Computed values

formula  symmetry  case  theory  remark  result
β-Si3N4(0001) slab terminated by 6.0 NH2 and 6.0 NH per square nanometer of surface  -  Zn atom (bonded to 2 C, and to N of the surface) of intact adsorbed ZnEt2, surface coverage 0.67 nm⁻²  HSE06 ΔSCF on r2SCAN+rVV10 geometries  not checked against measurements  core-level Zn 2p3/2 binding-energy shift (relative to Zn bonded to 2 C in gaseous ZnEt2) -3.03 eV
interstitial O in amorphous InGaZnO4 (cooled at 270 K/ps)  -  at a site where it rests at charge 0 as a peroxide ion, with O bonded to In at 2.17 Å, In at 2.23 Å, In at 2.24 Å, and O bonded to Ga at 1.90 Å, In at 2.25 Å  r²SCAN  a learned potential made the glass; not checked against measurements, and a related check on crystals missed; a single hole may be bound too weakly; one site in one model; a lower form of another sort isn't counted  effective electron–electron correlation energy U -0.58 eV
the reaction CH2CHCHCH2O* → CH2CHCHCH2* + O* on Rh(111)  -  -  harmonic transition-state theory on rev-vdW-DF2  this method missed its lab check on barriers  log10 kf(200 °C) in s⁻¹ 6.5; log10 kf(300 °C) in s⁻¹ 7.7; log10 kf(400 °C) in s⁻¹ 8.6; log10 of the reverse rate coefficient in s⁻¹ per surface site at 300 °C, for unit coverages of the reacting species 1.9
water interstitial (H2O or 2 OH) in amorphous In-Ga-Zn oxide of atomic ratio In:Ga:Zn = 3:1:1  -  at a site beside a void where it rests at charge 0 as two hydroxyls, with O bonded to In at 2.20 Å, In at 2.21 Å, In at 2.42 Å, and O bonded to Ga at 1.88 Å, In at 2.16 Å, Fermi level at the conduction band minimum, against water vapour  HISS  a learned potential made the glass; not checked against measurements, and a related check on crystals missed; without dispersion; one site in one model  energy of formation for charge state 0 -1.39 eV
B at the Σ7 (21-30)[0001] symmetric tilt grain boundary in hcp Ru  -  one solute atom per 0.61 nm²  GGA-PBEsol  the same calculation in r2SCAN missed its lab check  E_seg at the most stable segregation site, relative to an interstitial site in bulk Ru (negative if bound) -2.08 eV
monoclinic hafnium oxide  No. 14  W_i defect, charge -1, spin 1/2, about C1 symmetry, nucleus: O with 3 Hf at 2.13 to 2.21 Å and 1 W at 2.14 Å, 2.14 Å from the atom with the most spin  PBEsol on HSE06 geometries  the sign means little, as η is near 1  nuclear quadrupole coupling constant of ¹⁷O -2.60 MHz
Ge (germanium)  No. 227  B substituting for Ge at an intrinsic stacking fault (ISF) on (111), charge q = -1, vs. the same site in the bulk crystal  PBEsol on rescaled r2SCAN geometries (VASP)  not checked against measurements  segregation energy in a hexagonally stacked layer 0.4 Å from the fault centre 0.075 eV; segregation energy in a hexagonally stacked layer 2.9 Å from the fault centre 0.067 eV; relative energy of the site with local cubic stacking at a distance of 3.7 Å from the middle of the fault 0.014 eV
hydrolytic Si–O bond scission by H3O⁺ in aqueous acid for silicon oxynitride modeled as the Si(OSiH3)2(NH2)-OSiH3 cluster  -  associative attack at 1 molar etchant, with 3 more water molecules included explicitly  r2SCAN-D4/SMD//B3LYP-D4  this method missed its lab check; in ωB97M-V/SMD it lies below a neighboring minimum, so is no barrier from that side  Gibbs free energy of TS3 (H transfer) relative to the separated reactants at 25 °C 9.2 kJ/mol
gaseous Hf(NEt2)  -  name: (diethylamido)hafnium  B2GP-PLYP-D3(BJ)//ωB97X-D3(BJ)  not checked against measurements; spin-contaminated  ionization energy without geometry relaxation 5.86 eV
0.25 ML O(fcc)/Ir(111)-(2×2)  -  C atom (in CO; bonded to O, and to Ir of the surface) of reacted CoCp(CO)2 (split into C6H5CoO (on Ir) and CO (on Ir)), surface coverage 0.98 nm⁻²  RPBE ΔSCF on r2SCAN+rVV10 geometries  not checked against measurements; other products may be lower  C 1s binding energy shift vs. C bound to O and Co in gaseous CpCo(CO)2 (adsorbate-free surface's work function added) -1.08 eV
2H-MoS2  P63/mmc  As on Mo's site  DD-RSH-CAM  this method missed its lab check on levels  ZPL position for electron capture by a center of charge 0 1.14 eV; Franck–Condon relaxation energy on electron trapping by the 0 charge state 0.02 eV; photoluminescence peak energy for radiative recombination of a conduction-band electron with the defect in charge state 0 1.12 eV; 300 K emission peak width (FWHM) for capture of a CBM electron by the 0 charge state 0.07 eV
fragmentation of gas-phase RhCl2(OH)⁺ to OH⁺ and neutral RhCl2  -  -  ωB97M-V//ωB97X-D3(BJ)  not checked against measurements  energy of dissociation at 0 K 5.12 eV
Si(001)-2×1 with H background coverage around the reaction site and one Ge surface atom at the nearest like site not bonded to that site  -  reaction Si2H6(g) → SiH3* + SiH3* (dissociative adsorption) at the two atoms of one dimer (bare Si and bare Si), in-plane supercell area 2.36 nm²  transition-state theory on rev-vdW-DF2//r2SCAN+rVV10  r2SCAN+rVV10 missed its lab check on barriers  log10 r (r in s⁻¹ per free site), from the gas phase at 1 Torr and 400 °C 1.1; log10 r (r in s⁻¹ per free site), from the gas phase at 1 Torr and 600 °C 1.3; log10 r (r in s⁻¹ per free site), from the gas phase at 1 Torr and 800 °C 1.4; log10 r (r in s⁻¹ per free site), from the gas phase at 1 Torr and 1000 °C 1.6; log10 k_ads→TS (k in s⁻¹) at 400 °C 8.8; log10 k_ads→TS (k in s⁻¹) at 600 °C 9.5
4H-silicon carbide  -  (B_C–N_C) defect complex, 4H polytype, charge 0, on the C site with 4 Si at 1.89 Å and the C site with 4 Si at 1.88 to 1.90 Å, atom: N with 4 Si at 1.88 to 1.95 Å, part of the defect  PBEsol ΔSCF on r2SCAN geometries  such values missed their lab check  N 1s core-level shift with respect to N_C in the +1 charge state -0.51 eV
loss of one Br atom from adsorbed AlBrCl to the surface, forming AlCl* and Br*, on Al-terminated Al3Ti(110)  -  -  harmonic transition-state theory on r2SCAN+rVV10//rev-vdW-DF2  the same calculation in rev-vdW-DF2 missed its lab check on barriers  log10 kf(200 °C) in s⁻¹ 9.2; log10 kf(300 °C) in s⁻¹ 9.8; log10 kf(400 °C) in s⁻¹ 10.3; log10 of the reverse rate coefficient in s⁻¹ per surface site at 300 °C, for unit coverages of the reacting species 12.1
aqueous cleavage of the Si-O bond of Si(OH)2-O in the ring Si(OH)2O(Si(OH)2O)3 (a cluster model of SiO2) by HF with H3O⁺  -  3 more waters included explicitly, 1 mol dm⁻³ etchant with its components already associated, proceeds associatively  B3LYP-D4/C-PCM  this method missed its lab check  ΔG(lower → upper point) at T = 25 °C using the barrier-determining pair from ωB97M-V 41.5 kJ/mol
vitreous Al2SiO5  -  reaction Al-O + H2O → Al-OH + H-O of one molecule with one Al-O bond, one typical bond, r = 1.8 Å, θ(Al–O–Al) = 123°/127° to it, nearest neighbors of attacked Al: 4 O, of leaving O: 3 Al  transition-state theory on r2SCAN+rVV10  not checked against measurements; a learned potential made the glass; other bonds change too; may be several orders of magnitude too high; the search is unsure in glasses with a metal; the attacked bond doesn't fully break; no tunnelling or back reaction  base-10 logarithm of the unimolecular rate constant in s⁻¹ for reaction of the pre-reactive complex at 25 °C -2.3; log10(r/s⁻¹) for the per-bond rate r at 25 °C and an equilibrium gas pressure of 1 bar -23.8
Al/F co-doped o-HfO2 (nonpolar Pbcn, Al on 3.12% of cation sites, F on 1.56% of anion sites)  -  fully relaxed Hf31AlO63F supercell, one special quasi-random structure  r2SCAN+rVV10  -  cell volume per cation 36.16 Å³
wurtzite CoO(0001) with 5.7 bridging OH per nm² (a model of cobalt's native oxide), carrying the product of MoCl5 → MoCl4* + Cl*  -  reaction MoCl4* + H2 → MoHCl3* + HCl, in-plane cell area 1.40 nm²  rev-vdW-DF2//r2SCAN+rVV10  not checked against measurements; a lower path may exist; a spin crossing wasn't calculated; the precursor's own reaction is doubtful; this method nearly closes the oxide's gap  transition-state energy relative to the adsorbed state 0.86 eV; ΔETS (vs. separated reactants) 0.90 eV
NH2/NH3-terminated AlN(0001), with NH2 on 3/4 and NH3 on 1/4 of the topmost Al atoms  -  MoOCl4 adsorbed, in-plane cell area 1.00 nm²  transition-state theory on optB88-vdW//r2SCAN+rVV10  not checked against measurements; an electron probably moves on adsorption; the adsorbed molecule is an ion; the polar slab has an unscreened field  kB T² d ln k_des/dT for molecular desorption at 250 °C 0.88 eV; decadic logarithm of the molecular desorption rate constant in s⁻¹ at 150 °C 6.1; decadic logarithm of the molecular desorption rate constant in s⁻¹ at 250 °C 8.1; decadic logarithm of the molecular desorption rate constant in s⁻¹ at 350 °C 9.5; decadic logarithm of the molecular desorption rate constant in s⁻¹ at 450 °C 10.4
W (tungsten)  No. 229  unsupported (110) film with a thickness of 0.67 nm, made, 3 monolayers, 300 K, transport along [1-1-1]  PBEsol + non-self-consistent spin-orbit coupling on rescaled r2SCAN geometries  not checked against measurements  ballistic-limit G/W (chemical potential shift Δμ = -0.2 eV) 12.6 G₀/nm; ballistic-limit G/W (chemical potential shift Δμ = -0.1 eV) 12.3 G₀/nm; ballistic-limit G/W (chemical potential shift Δμ = +0.1 eV) 11.3 G₀/nm; ballistic-limit G/W (chemical potential shift Δμ = +0.2 eV) 11.3 G₀/nm
zinc-blende AlP  F-43m  W on Al's site, charge +1, 2 unpaired electrons  r²SCAN  -  on-site IFC of W (isotropic) 18.8 eV/Å²
2H-MoS2 (P63/mmc) with P on 1% of the S sites (3.7×10²⁰ cm⁻³)  -  bulk layered crystal, periodic array of neutral dopants, at the undoped r2SCAN+rVV10 lattice, no spin-orbit coupling  LAK on r2SCAN+rVV10 geometries  the same calculation in HSE06 missed its lab check  calculated band gap change of the undoped host at the same hole concentration in a jellium background 0.002 eV; m*h,opt of the undoped host at matched carrier density with jellium compensation 0.781 mₑ; ħω_p (unscreened, undoped host with jellium background, equal hole density) 0.807 eV
amorphous Si2N2O with 1.7 NH2, 3.4 OH and 3.4 NH per nm²  -  reaction O-H* + Hf(NEtMe)4 → O-Hf(NEtMe)3* + HNEtMe (Hf(NEtMe)4 = tetrakis(ethylmethylamido)hafnium), 1.18 nm² cell, gas at 10 Pa  transition-state theory on ωB97M-V//r2SCAN+rVV10  r2SCAN+rVV10 missed its lab check on sticking probabilities; an upper limit; its edge-sharing tetrahedra may be unusually reactive; no saddle was found; one patch of a glass that a learned potential made; the slab has a lower form  log10 of the reactive sticking probability at 250 °C 0.0
one Ru atom on unsupported monolayer h-BN with a hole formed by removing one N and its three neighbours, its 6 rim atoms each bonded to one H  -  adsorption geometry, 74-atom sheet under periodic boundary conditions  HSE06+rVV10 on r2SCAN+rVV10 geometries  -  highest occupied level relative to vacuum on the atom side -4.72 eV; energy of the lowest unoccupied state referenced to the atom-side vacuum level -2.47 eV
gas-phase dissociative electron attachment e⁻ + TaEtCl2 → TaCl2 + C2H5⁻  -  -  CCSD(T)//ωB97X-D3(BJ)  not checked against measurements; a ground state's spin is unsure  thermodynamic threshold energy at 0 K 3.04 eV
monoclinic HfO2(010) sandwiched between Mo(110) electrodes with 5.6 additional O atoms/nm²  -  Mo atom (bonded to 2 O at 2.16 to 2.47 Å and 9 Mo at 2.60 to 3.17 Å; in the electrode's outer plane) in a stack  r2SCAN ΔSCF  atoms' shifts narrowly missed their lab check; one small model of the interface  Mo 3d5/2 core-electron binding energy (CEBE) from the Fermi level, with one-line calibration to experiment 228.08 eV; ΔEB(Mo 3d) relative to the mean line inside the electrode -0.05 eV
gas-phase dissociative ionization e⁻ + GeH2(OMe)2 → GeH2(OMe)⁺ + OCH3 + 2 e⁻  -  -  r2SCAN-D4//ωB97X-D3(BJ)  not checked against measurements  thermodynamic threshold energy at 0 K 10.99 eV
Ta(NH2)(HI)I adsorbed on (10-11)-oriented ε-TaN terminated by nitrogen atoms  -  -  rev-vdW-DF2  some starts fell apart, so it may be short-lived  d(Ta–N) in the adsorbate 2.17 Å; longest N-H bond length in the adsorbate 1.03 Å
aqueous cleavage of the Hf-O bond of Hf(OH)3-OAl(OH)2(H2O) (a cluster model of doped or mixed HfO2) by OH⁻  -  hydrolytic pathway, 1 M etchant, 3 added explicit waters  PBE0-D3(BJ)/SMD//B3LYP-D4  this method missed its lab check; the metal has fewer neighbors than in many solids, so may react far more easily than its film; the metal may hold too few waters; ωB97M-V's barriers on metals are below measured ones; forms with a further bridge, which can be much lower, were left out  Gibbs free energy barrier at 25 °C (largest rise from the reactants or any preceding minimum) 38.5 kJ/mol; log₁₀(k_TST/s⁻¹) per bond (25 °C, [etchant] = 1 M) 6.1
loss of one Br atom from adsorbed SiBr3I to the surface, forming SiBr2I* and Br*, on Si-terminated Mo3Si(110)  -  -  r2SCAN+rVV10//rev-vdW-DF2  not checked against measurements  reaction energy E_rxn, non-interacting separate adsorbates -1.55 eV
ZrSi (zirconium monosilicide)  No. 63  single Zr self-diffusion hop by the vacancy mechanism, d = 3.38 Å, Δ(x, y, z) = (-0.5, -0.21, -0.5) in fractional coordinates  r²SCAN  not checked against measurements  migration barrier 3.32 eV